MS2 predicts that cubic barium fluoride (Fm-3m) has a theoretical Eg of 7.20 eV. As measured, it has a band gap of 10.59 eV (fluorite, low temperature).